[r²SCAN ΔSCF] a-GaZnO (Ga:Zn = 1:2), Ga atom (with a share of the trapped electrons; neighbours O at 1.86, 1.87 and 1.89 Å; nearest metal Ga at 2.62 Å; 1.69 Å from the defect) at an O vacancy (charge 0; the missing O was bonded to 3 Ga and 1 Zn; nearest metals Ga at 1.6 Å, Ga at 1.7 Å, Ga at 2.1 Å, Zn at 2.4 Å and Ga at 3.1 Å) (remark: not checked against measurements; a learned potential made the glass): Ga 2p core-level binding energy shift relative to the Ga average in the defect-free film = -0.28 eV
[HSE06 ΔSCF on r²SCAN geometries] amorphous In-Ga-Zn oxide (In:Ga:Zn = 1:1:2), Ga atom (with a share of the trapped electrons; neighbours O at 1.86, 1.89 and 1.94 Å; nearest metal Ga at 2.48 Å; 1.39 Å from the defect) at an O vacancy with one H 2.1 Å away (charge -1; as H on metal; the missing O was bonded to 2 Ga and 1 Zn; the metals nearest to the vacant site are Ga at 1.4 Å, Ga at 1.4 Å, Zn at 2.1 Å, In at 3.1 Å and Zn at 3.1 Å) (remark: not checked against measurements; a learned potential made the glass; metals trap two of the electrons, and in HSE06 such forms are almost never as stable as charge +1; without the cell's charged background, about 0.2 eV higher per unit of positive charge): Ga 2p core-level binding energy shift relative to the Ga average in the defect-free film = -0.66 eV
[HSE06 ΔSCF on r²SCAN geometries] In-Ga-Zn oxide (amorphous, 1:4:1 metal atomic ratio), Ga atom (neighbours O at 1.86, 1.88, 1.94 and 2.17 Å; H at 1.64 Å; nearest metal Ga at 3.00 Å; 1.64 Å from the defect) at an O vacancy holding one H (charge -1; as H on metal; the missing O was bonded to 1 In and 2 Ga; nearest metals In at 1.8 Å, Ga at 1.8 Å, Ga at 2.4 Å, Ga at 3.2 Å and Ga at 3.3 Å) (remark: not checked against measurements; a learned potential made the glass; metals trap two of the electrons, and in HSE06 such forms are almost never as stable as charge +1; without the cell's charged background, about 0.2 eV higher per unit of positive charge): Ga 2p core-level binding energy shift relative to the Ga average in the defect-free film = -0.57 eV
[LAK ΔSCF on r²SCAN geometries] amorphous Ga₂O₃, Ga atom (with a share of the trapped electrons; neighbours O at 1.82, 1.88 and 1.93 Å; nearest metal Ga at 2.43 Å; 1.99 Å from the defect) at an O vacancy holding one H (charge -1; as H on metal; the missing O was bonded to 3 Ga; nearest metals Ga at 1.9 Å, Ga at 1.9 Å, Ga at 2.0 Å, Ga at 2.6 Å and Ga at 3.2 Å) (remark: not checked against measurements; a learned potential made the glass; metals trap two of the electrons; without the cell's charged background, about 0.2 eV higher per unit of positive charge): Ga 2p core-level binding energy shift relative to the Ga average in the defect-free film = -0.81 eV
[LAK ΔSCF on r²SCAN geometries] a-InGaZnO₄ (low density, 5.24 g/cc), Ga atom (with a share of the trapped electrons; neighbours O at 1.86, 1.88 and 1.89 Å; nearest metal Zn at 2.59 Å; 1.56 Å from the defect) at an O vacancy with one H 2.4 Å away (charge -1; as H on metal; the missing O was bonded to 1 Ga and 2 Zn; the metals nearest to the vacant site are Zn at 1.5 Å, Ga at 1.6 Å, Zn at 1.6 Å, Zn at 3.5 Å and Ga at 3.6 Å) (remark: not checked against measurements; a learned potential made the glass; metals trap two of the electrons, and in HSE06 such forms are almost never as stable as charge +1; without the cell's charged background, about 0.2 eV higher per unit of positive charge): Ga 2p core-level binding energy shift relative to the Ga average in the defect-free film = -0.94 eV